{"compound": "clean InN (10-10) facet", "system": "reaction SiH4(g) → SiH3* + H* (dissociative adsorption; SiH3 goes to the N atom and H to the In atom) at two bonded surface atoms (bare In and bare N), 1.61 nm² cell", "method": "r2SCAN+rVV10", "TS distance between the Si and N atoms that become bonded [angstrom]": 2.49, "TS distance between the H and In atoms that become bonded [angstrom]": 2.16, "TS bond length of the Si–H bond that is cleaved [angstrom]": 1.54, "lower bound on the imaginary vibrational wavenumber of the transition state [cm-1]": 128}
{"compound": "bare GaN(10-10) facet", "system": "reaction SiMe3(NMe2) → SiMe3* + NMe2* (dissociative adsorption), 0.99 nm² cell", "method": "r2SCAN+rVV10", "TS distance between the Si and N atoms that become bonded [angstrom]": 2.28, "TS distance between the N and Ga atoms that become bonded [angstrom]": 1.98, "TS bond length of the Si–N bond that is cleaved [angstrom]": 1.99, "lower bound on the imaginary vibrational wavenumber of the transition state [cm-1]": 88}
{"compound": "α-cristobalite SiO2(101) with single silanols (one OH per surface Si) at 4.9 per nm²", "system": "reaction O-SiH2I* + NH3 → O-SiH2(NH2)* + HI (co-reactant's ligand exchange; following O-H* + SiH2I2 → O-SiH2I* + HI; the grafted Si is bonded to one O of the surface), 1.63 nm² cell", "method": "r2SCAN+rVV10", "remark": "the saddle covers only part of the step", "TS distance between the Si and N atoms that become bonded [angstrom]": 1.97, "TS distance between the H and O atoms that become bonded [angstrom]": 1.94, "TS distance between the H and I atoms that become bonded [angstrom]": 3.78, "TS bond length of the N–H bond that is cleaved [angstrom]": 1.03, "TS bond length of the O–H bond that is cleaved [angstrom]": 0.97, "TS bond length of the Si–I bond that is cleaved [angstrom]": 2.83}
{"compound": "W(110) (clean surface)", "system": "reaction SiH(NMe2)3 → SiH(NMe2)2* + NMe2* (SiH(NMe2)3 = tris(dimethylamino)silane), 1.13 nm² cell", "method": "r2SCAN+rVV10", "dTS(Si–N) of the bond cleaved in the reaction [angstrom]": 2.25, "lower bound on the magnitude of the imaginary vibrational frequency at the transition state [cm-1]": 240}